Computed values

Q: What does PBEsol+DMFT give for TiRe3S4Se4 (P3m1, No. 156)?
A: The maximum long-time d-shell magnetic moment in the paramagnetic phase is 0.122 μB, the maximum instantaneous local moment of a d shell is 1.486 μB and the effective mass enhancement is 1.018.

Q: What does HSE06+D3(BJ) give for C12H11Cl3CoN6 (P-1, No. 2) (pressurized to 1 GPa)?
A: The maximum local spin moment is 2.625 μB.

Q: What does PBEsol give for Nb7Si (I4/mmm) (on the lattice of V7Si)?
A: The optical reflectivity at a wavelength of 589 nm is 71.67 %, the n at 589 nm is 4.220, the extinction coefficient at 589 nm is 5.687, the n at 193 nm is 2.059 and the extinction coefficient at 193 nm is 3.371.

Q: What does PET-OMat-S+D3(BJ) (machine-learned potential) give for MgCd2Hg2Te5 (R3m, No. 160)?
A: The formation energy per atom is -0.3 eV/atom.

Task: estimate the PET-MAD-S 1.6 (machine-learned potential) result for YIn2AlSb4 (I4/mmm).
Answer: bulk modulus K 60 GPa

Q: What does PBEsol give for VMo3 (Fm-3m) (at 2.5 GPa)?
A: The optical reflectivity at a wavelength of 589 nm is 57.34 %, the n at 589 nm is 3.627, the extinction coefficient at 589 nm is 3.549, the n at 193 nm is 0.762 and the extinction coefficient at 193 nm is 2.855.

Task: estimate the HSE06 result for Cs2GeCl2At2 (I4/mmm).
Answer: CBM effective mass 0.31 m_0

Q: What does r2SCAN+D3(BJ) give for CH3Cl (P21/c, No. 14)?
A: The CBM effective mass is 1.59 m_0.

Q: What does SevenNet-l3i5+D3(BJ) (machine-learned potential) give for ZnAl2GeO6 (R3, No. 146)?
A: The bulk modulus K is 206 GPa.

Q: What does rVV10 give for alpha-O?
A: The average volume per atom is 17 Å3/atom.

Task: estimate the GW (G0W0 from HSE06) result for GeC (P63/mmc, No. 194) ([0001] axis strained uniaxially by -3.6%).
Answer: calculated lowest direct band-gap energy E_dir 0.883 eV

Task: estimate the r2SCAN+SOC result for In5Ga3Bi8 (C2/m) (remark: doubtful).
Answer: density of states N(E) averaged over approximately E_F ± 0.4 eV 0.501 states/eV per atom

Q: What does r2SCAN give for IrPdNi4Ge4Si2 (I4mm, No. 107) (+1.6% biaxial strain parallel to (100))?
A: The density of states N(E) averaged over approximately E_F ± 0.4 eV is 0.460 states/eV per atom, the E(ε) − E(0) is 5.247 meV per atom and the direction-averaged in-plane stress σ_ip (positive for tension) is 3.778 GPa.

Task: estimate the MACE-MPA-0 (machine-learned potential) result for Gd2Cu2In (P4/mbm, No. 127).
Answer: formation energy per atom -0.4 eV/atom

Task: estimate the v2-sregTM result for ZrPt3S8 (P-3m1, No. 164) (constrained to the TiPt3S8 lattice).
Answer: calculated band gap 0.2 eV

Task: estimate the r2SCAN result for Zr2MnCu (Immm, No. 71).
Answer: average volume per atom 17 Å3/atom

Q: What does HSE06 give for CdHg3S4 (P-43m, No. 215)?
A: The calculated lowest direct band-gap energy E_dir is 0.784 eV, the hole effective mass (harmonic mean over directions) is 0.190 m_0, the G_VRH is 18.24 GPa, the Young's modulus (Voigt–Reuss–Hill average) is 49.65 GPa, the elastic constant C11 is 72.74 GPa and the elastic constant C12 is 52.75 GPa.

Task: estimate the PBEsol result for MgTiFe4 (F-43m) (+1% uniaxial strain along [111]) (remark: doubtful).
Answer: density of states N(E) averaged over approximately E_F ± 0.2 eV 0.740 states/eV per atom, DOS spin polarization near E_F 24.20 %, maximum local spin moment 1.564 μB, magnetocrystalline anisotropy energy (MAE, easy axis positive) -0.001 meV per atom, MAE per unit volume (positive for easy-axis anisotropy) -0.019 MJ/m³ and M_orb for the most magnetic atomic species 0.035 μB

Q: What does r2SCAN+D3(BJ) give for HfVS4 (C2/m) (on the lattice of HfSnS4)?
A: The calculated band gap is 0.0 eV.

Task: estimate the rVV10 result for MgSn3O4 (I4mm, No. 107) (remark: doubtful).
Answer: hole effective mass (harmonic mean over directions) 3.332 m_0

Task: estimate the RS-DDH result for CO2 (R-3c, No. 167) (pressurized to 2 GPa).
Answer: calculated lowest direct band-gap energy E_dir 11.60 eV

Q: What does AM05 give for Rb3TcH6 (Fm-3m, No. 225)?
A: The speed of sound (longitudinal, polycrystalline) is 3.417 km s⁻¹, the v_t (polycrystal) is 1.981 km s⁻¹ and the Θ_D (elastic) is 251.3 K.

Q: What does rMS-RPBEl give for Sr2InBi5 (I4/mmm) (started as Fmmm)?
A: The density of states N(E) averaged over approximately E_F ± 0.2 eV is 0.555 states/eV per atom and the structural energy difference relative to the I4/mmm form is 0.00 meV per atom.

Task: estimate the GAM result for Mg2NiGaO6 (R3, No. 146) (+0.5% biaxial strain parallel to (0001)).
Answer: density of states N(E) averaged over approximately E_F ± 0.2 eV 0.541 states/eV per atom, DOS spin polarization near E_F -86.96 % and maximum local spin moment 0.196 μB

Task: estimate the PET-OMat-S (machine-learned potential) result for PdCu2Li2 (R-3m).
Answer: G_VRH 23.99 GPa, Young's modulus (Voigt–Reuss–Hill average) 64.80 GPa, elastic constant C11 131.4 GPa, elastic constant C12 48.45 GPa, elastic constant C13 35.26 GPa and elastic constant C33 150.3 GPa

Task: estimate the r2SCAN result for Ag5Li3 (P4/mmm, No. 123) (+0.5% biaxial strain parallel to (110)).
Answer: average volume per atom 18 Å3/atom

Task: estimate the PET-OMat-S (machine-learned potential) result for Cu2InAlSe4 (Aem2, No. 39).
Answer: average volume per atom 24 Å3/atom

Q: What does PBEsol give for PbMg2O3 (Immm, No. 71)?
A: The CBM effective mass is 0.29 m_0.

Q: What does PBEsol give for CsRbNiCl5 (Imm2, No. 44)?
A: The average volume per atom is 30 Å3/atom.

Q: What does r2SCAN give for RbKNaAgF6 (F-43m, No. 216)?
A: The average volume per atom is 16 Å3/atom.

Q: What does SevenNet-l3i5 (machine-learned potential) give for InGaMgO4 (R3m, No. 160)?
A: The formation energy per atom is -2.0 eV/atom.

Task: estimate the PBEsol result for Al3Sb2As (Cmcm, No. 63) ([001] axis strained uniaxially by +2.4%).
Answer: density of states N(E) averaged over approximately E_F ± 0.4 eV 0.379 states/eV per atom, E(ε) − E(0) 3.494 meV per atom and uniaxial stress (tension positive) 1.941 GPa